Simulation summary

compound, case, method, remark, "trap energy ET − EV for the -3/-4 transition, with EV of 4H-SiC [eV]"
Si vacancy near the interface of a SiO2 layer on 4H-SiC(1-100), "in 4H-SiC, 5.5 Å from interface 1, site coordinated by 4 C", DFT-r2SCAN, one site in one model; one charge is only metastable; the same calculation in HSE06 missed its lab check, 2.99